| Crystal | Symmetry | System | Method | Surface energy σ [J m-2] |
|---|---|---|---|---|
| CaTi4(PO4)6 | R-3 | (0001) surface, ending in Ti over 3 O | r²SCAN | 1.14 |
| Cu2ZnSnS4 | I-42m | (101) surface, ending in half a plane of Zn over S | r²SCAN | 0.70 |
| LaTmO₃ (1 0 0) | Pnma | outermost layer 2 O, subsurface LaO | r²SCAN | 1.19 |
| Ca₅Pd₂Au (1 0 1) | I4/mcm | outermost layer a half-occupied layer of Ca, subsurface Ca and Pd | r²SCAN | 0.70 |
| C9H10CeNO12 | P-1 | (010) surface, ending in half a plane of H over H | r2SCAN+rVV10 | 0.39 |
| SmSI (0001) | R3̄m | outermost layer I, subsurface Sm | r2SCAN+rVV10 | 0.10 |
| D011 nickel trialuminide (0 1 0) | - | outermost layer Al, subsurface NiAl | r²SCAN | 1.62 |
| SrP₇ (0 0 1) | P2₁/c | outermost layer P, subsurface P, P, P, P and P | r²SCAN | 0.70 |
| chromous bromide (0 0 1) | C2/m | outermost layer Br, subsurface Cr | r2SCAN+U+rVV10 | 0.11 |
| Ca3Cu2O4Cl2 | I4/mmm | (001) surface, ending in Cl over Ca | r²SCAN | 0.10 |
| Rb₂UO₂Cl₄·2H₂O (0 0 1) | P1̄ | outermost layer OH, subsurface ClH | r²SCAN | 0.13 |
| SnC2O4 | C2/c | (20-3) surface, ending in O over C | r2SCAN+rVV10 | 0.55 |